DFT results

AlAuPr in Pnma by HSE06 → calculated energy band gap 0.0 eV
CaNi₄Si₆ in I4̄2m by r²SCAN+SOC → electronic DOS in a window of about ±0.4 eV centered on the Fermi energy 0.322 states/eV per atom
(110)-oriented CNTa₂ surface in Cmc2₁, slab thickness = 12.4 Å by HSE03 → workfunction 2.9 eV
(112̄0)-oriented Ba₂Li₂PSb surface in P6̄m2, slab thickness = 9.4 Å by r²SCAN+D4 → valence band maximum below the vacuum level 3.0 eV
(100)-oriented Co₂Ni₃Pt₂ surface in C2/m, slab thickness = 4.0 Å by r2SCAN → surface energy σ 2.3 J m-2
Co₆MoPt₆Ti₂W in I4̄2m by MACE-MPA-0 (machine-learned potential) → shear modulus (VRH average) 101.5 GPa, VRH Young's modulus 264.8 GPa, highest Γ-point phonon frequency of the simulation cell 236.2 1/cm, formation energy referenced to the P4̄m2 phases of TiMoCo₃Pt₃ and TiWCo₃Pt₃ 0.284 meV/atom, ν_H 0.305, longitudinal sound velocity v_l (polycrystalline) 5.045 km s⁻¹
AgAlCaY in F4̄3m by PET-OMat-S (machine-learned potential) → atomic volume 25 Å³/atom
Ca2Pt4GaSi3 in P-4m2 by PBEsol → electronic DOS in a window of about ±0.4 eV centered on the Fermi energy 0.496 states/eV per atom